SrAu2(CN)4 (space group P4/mmm)
functional: DFT-r2SCAN
density: 4.93 g/cm³
energy above competing phases: 245 meV/atom
cohesive energy: 5.41 eV/atom

Ba$_{5}$PdPb$_{2}$ (space group Fmmm)
functional: DFT-r2SCAN
magnetic moment: 0.00 μB/atom

Lu$_{2}$InF$_{7}$ (space group Cmmm)
functional: DFT-HSE06
formation energy: -3.72 eV/atom

Lu3O4Cl (space group Cmcm)
functional: DFT-r2SCAN
formation energy: -3.66 eV/atom